orthorhombic TaW₃B₄(013) surface (space group Pmm2, No. 25) | DFT (r2SCAN) | surface energy per unit area 2.77 J/m²
Fe4Co3 (space group R-3m), (11-20) surface | DFT (r2SCAN) | surface energy per unit area 2.56 J/m²
PdCd4 (space group Im-3m), (321) surface | DFT (r2SCAN) | surface energy per unit area 0.79 J/m²
Ti13O22 (space group Cmce), (112) surface | DFT (r2SCAN) | surface energy per unit area 1.03 J/m²
orthorhombic BaPtIn₂(010) surface (space group Cmcm, No. 63) | DFT (r2SCAN) | surface energy per unit area 0.61 J/m²
monoclinic Cu₂CdGeTe₃S(10-1) surface (space group Cm, No. 8) | r²SCAN+rVV10 (remark: may be polar) | surface energy per unit area 0.54 J/m²
monoclinic titanium trisulfide (TiS₃) (space group P2₁/m, No. 11), (102) surface | r²SCAN+rVV10 | surface energy per unit area 0.31 J/m²
monoclinic Cu₅Zn₄Te₃O₁₈(100) surface (space group C2/c, No. 15) | DFT (r2SCAN) | surface energy per unit area 0.89 J/m²